Q: What does r2SCAN give for Na as an interstitial at the interface of GaP on Si(001) (1.69×10¹⁴ per cm²)?
A: The energy relative to the main interface site (as an interstitial, in the interior of Si) is -0.02 eV, the energy relative to the main interface site (as an interstitial, in the interface) is 0.00 eV and the energy relative to the main interface site (as an interstitial, in the interior of GaP) is 0.19 eV.